Simulation summary

At the rev-vdW-DF2 level, the band of the O-H stretch of hydrogen-bonded OH bonded to Si (the higher in wavenumber of 2 such; one mode per cell) at the reacting site after the step O-H* + RuCpEt(CO)2 → O-Ru(C5H5)(CO)2* + C2H6 on hydroxylated (101) face of α-cristobalite SiO2 with 4.9 OH nm⁻² present as single silanols (1.6 nm² surface cell) (remark: such values missed their lab check in r2SCAN+rVV10; the product may have lower forms) shows a harmonic wavenumber of 3459 cm-1.

At the PBEsol at r2SCAN's lattice level, Ta on Hf's site next to interstitial H in HfO2 in Pca21 (charge -3, C1 symmetry, local vibrational mode: the 2nd highest of 3) shows a harmonic wavenumber of 1256 cm-1.

According to r2SCAN+rVV10, a gain peak (mostly the Si-H stretch of SiH bonded to three Si) in the infrared difference spectrum (after less before, reacting groups only, field normal to the surface, 20 cm-1 line width) of the step SiH3Cl(g) → SiH2Cl* + H* (at neighbouring atoms of two dimers in one row (bare Si and bare Ge)) on clean Si(001)-(2×1) surface (2.4 nm² surface cell) (remark: the product may have lower forms) has a harmonic wavenumber of 2152 cm-1.

At the r2SCAN+rVV10 level, the band of the Si-N stretch of NH2 bonded to Hf and Si (the lower in wavenumber of 2 such; one mode per cell) at the reacting site after the step N-H* + N-Hf(NH2)3* → (N)2Hf(NH2)2* + NH3 (earlier: HfCl4 binds at N-H and loses Cl as HCl, then NH3 replaces the grafted group's Cl with NH2, releasing HCl (three times)) on (0001) face of beta-Si3N4 carrying 6.0 NH2 sites and 6.0 NH sites per nm² (1.5 nm² surface cell) (remark: such values missed their lab check in r2SCAN+rVV10; the product may have lower forms) shows a harmonic wavenumber of 761 cm-1.

At the GGA-PBEsol level, the band of the symmetric Cu-N stretch of N bonded to two C and two Cu (mixed with the motion of the slab's own bonds; one mode per cell) at the reacting site after the step SiMe3(NMe2) → SiMe3* + NMe2* on bare Cu(100) (1.0 nm² cell) (remark: such values missed their lab check in r2SCAN+rVV10; the product may have lower forms) shows a harmonic wavenumber of 299 cm-1.

According to GGA-PBEsol, the band of the antisymmetric Mo-C stretch of C bonded to three Mo and O (mixed with the skeletal bend at C bonded to three Mo and O; one mode per cell) at the reacting site after the step CoCp(CO)2 → Co(C5H5)(CO)* + CO* on clean Mo(110) surface (1.1 nm² surface cell) (remark: such values missed their lab check in r2SCAN+rVV10; the product may have lower forms) has a harmonic wavenumber of 322 cm-1.

At the rev-vdW-DF2 level, the band of the bend of SH bonded to Ge (the lower in wavenumber of 2 such; one mode per cell) at the reacting site before the step S-H* + HfCl4 → S-HfCl3* + HCl on dimerized Ge(100)-(2×1) slab with one Ge–SH and one Ge–H bond per dimer (all Ge–SH on the same side of the row) (1.3 nm² surface cell) shows a harmonic wavenumber of 671 cm-1.

According to r2SCAN+rVV10, the band of the bend of OH bonded to two Al (the 3rd highest in wavenumber of 3 such; one mode per cell) at the reacting site before the step O-H* + Si(nPr)Cl3 → O-Si(nPr)Cl2* + HCl on hydroxylated α-Al2O3(0001) slab bearing 15.3 bridging OH per square nanometer of surface (1.4 nm² surface cell) (remark: such values missed their lab check in r2SCAN+rVV10; less sure, as it couples to atoms that were held) has a harmonic wavenumber of 761 cm-1 and a harmonic wavenumber with D in place of H of 606 cm-1.

At the RPBE at r2SCAN's lattice level, Si on Ga's site next to a vacancy of As in zinc-blende GaAs in F-43m (charge 0, Cs symmetry, local vibrational mode: the highest of 3) shows a harmonic wavenumber (64-site cell, one k-point) of 315 cm-1.

According to rev-vdW-DF2, the band of the Hf-Cl stretch of Cl bonded to Hf (one mode per cell) at the reacting site after the step HfCl4 → HfCl3* + Cl* on Ru(0001), with a quarter layer of O in hcp hollows (2×2) (1.0 nm² cell) (remark: such values missed their lab check in r2SCAN+rVV10; the product may have lower forms) has a harmonic wavenumber of 352 cm-1.

According to RPBE at r2SCAN's lattice, N_i in carbon in Fd-3m (charge -1, C2v symmetry, local vibrational mode: the highest of 2, mainly a stretch of C-N) has a harmonic wavenumber of 1842 cm-1.

At the RPBE at r2SCAN's lattice level, V_Si–P_Si in zinc-blende carborundum (3C polytype, charge -1, Cs symmetry, local vibrational mode: the 3rd highest of 3, mostly of atoms other than the defect's P, in a phonon gap) (remark: its lab check passed, but had no case like this) shows a harmonic wavenumber of 720 cm-1.